Crystal & Case & Theory & Remark & ΔH_298 with respect to the isolated reactants [kJ/mol] \\
\hline
the reactant complex of the gas-phase oxidative addition Ru(dmbd)(CO)2 + CH3CH2I → Ru(C2H5)(dmbd)I(CO)2 & singlet; dmbd: 2,3-dimethylbutadiene & PW6B95-D3(BJ)//ωB97X-D3(BJ) & not checked against measurements & -86.1 \\
reactant complex of the gas-phase reaction Al(CH3CH(CH3)O)(CH3)2 + cyclo[NHSiH2NHSiH2] → Al(NHSiH2NHSiH2CH3)(CH3CH(CH3)O)(CH3) & singlet; second reactant: a molecular model of a silazane ring of two Si; surface modeled: silicon nitride & PBE0-D3(BJ)//ωB97X-D3(BJ) & not checked against measurements; a structure keeps a stray imaginary mode & -94.0 \\
an intermediate of the gas-phase ligand exchange Ni(CH2CHCH2)2 + SiH2Cl2 → Ni(CH2CHCH2)Cl + SiH2ClCH2CHCH2 & singlet, whose only reacting bonds are the old Ni-C and the new Ni-Cl and the new Si-C, off the path & ωB97M-V//ωB97X-D3(BJ) & not checked against measurements & 49.7 \\
reactant complex of the gas-phase reaction Si(CH3)3(NHSi(CH3)3) + Si(OH)(CH3)(OSiH3)2 → Si(CH3)(OSiH3)2(OSi(CH3)3) + Si(CH3)3(NH2) & singlet; second reactant: a molecular model of a silanol beside a methyl; surface modeled: a low-k organosilicate & PBE0-D3(BJ)//ωB97X-D3(BJ) & not checked against measurements & -46.8 \\
intermediate in the gas-phase ligand-exchange reaction Al(CH3)3 + AlH3 → AlH(CH3)2 + AlH2(CH3) & in the singlet state, with the new bonds and those yet to be cleaved & PW6B95-D3(BJ)//ωB97X-D3(BJ) & not checked against measurements & -123.7 \\
reactant complex of the gas-phase abstraction Ru(CH2CHCHCH2)(PhEt) + H → Ru(cyclo[C(CH2CH2)CHCHCHCHCH])(CH2CHCHCH2) + H2 & doublet; PhEt: ethylbenzene & r2SCAN-D4//ωB97X-D3(BJ) & not checked against measurements & -95.3 \\
reactant complex of the gas-phase abstraction Ru(EtCp)2 + OH → Ru(cyclo[C(CH2CH2)CHCHCHCH])(EtCp) + H2O & doublet spin state & PW6B95-D3(BJ)//ωB97X-D3(BJ) & not checked against measurements & -43.8 \\
reactant-side complex on the gas-phase abstraction pathway from Ga(C2H5)3 + H to Ga(C2H4)(C2H5)2 + H2 & doublet spin state & ωB97M-V//ωB97X-D3(BJ) & not checked against measurements & -74.3 \\
intermediate in the gas-phase ligand-exchange reaction NbBr5 + AlI3 → NbBr4I + AlBrI2 & in the singlet state, with the new bonds and those yet to be cleaved & ωB97M-V//ωB97X-D3(BJ) & not checked against measurements & -86.1 \\
product complex of the gas-phase ligand exchange Pt(acac)2 + Zn(C2H5)2 → Pt(C2H5)(acac) + Zn(C2H5)(acac) & singlet; acac: acetylacetonate & PW6B95-D3(BJ)//ωB97X-D3(BJ) & not checked against measurements & -123.0 \\
reactant complex of the gas-phase reaction MoO2Br2 + B(OH)(OSiH3)2 → MoO2(OB(OSiH3)2)Br + HBr & singlet; second reactant: a molecular model of boron's hydroxyl; surface modeled: silica & PW6B95-D3(BJ)//ωB97X-D3(BJ) & not checked against measurements & -29.7 \\
TaI5···SiH2 reactant complex on the gas-phase insertion pathway to Ta(SiH2I)I4 & multiplicity: singlet & ωB97M-V//ωB97X-D3(BJ) & not checked against measurements & -130.1 \\